Computed values

ZnBeGe$_2$N$_4$ (Pc)
functional: DFT-HSE06
calculated least direct gap: 3.94 eV

KDyO2 (potassium dysprosium oxide) (R-3m, #166)
functional: DFT-HSE06
remark: 4f levels left out
calculated least direct gap: 5.72 eV